DFT results

Calculations on Rb$_2$MgBr$_4$ (P2$_1$/m) with r2SCAN+rVV10 shifted to the HSE06 gap yield a threshold energy for direct absorption of 1 per micrometer of 5.61 eV, a computed absorption threshold measured from the band-gap energy of 0.30 eV, a threshold energy for direct absorption of 10 per micrometer of 6.45 eV, an absorption coefficient at 589 nm from direct transitions of 0.00 per μm and a theoretical maximum power conversion efficiency of a 0.5 μm thick solar cell from direct absorption of 0.0 %.